Calculated properties

According to r2SCAN+rVV10, the (100) face of orthorhombic VWMoGe<sub>6</sub> [No. 42] (t<sub>film</sub> = 9.3 Å) (remark: doubtful: it includes the strain energy of another functional's geometry) has a surface energy of 1.9 J m-2.
At the DFT-HSE06 level, a Bi-for-Te substitution (next to 2 Cd and 2 Hg) in triclinic Cd<sub>5</sub>Hg<sub>3</sub>Se<sub>6</sub>Te<sub>2</sub> [No. 1] (1 out of 4) shows a computed occupied-unoccupied gap of 0.000 eV.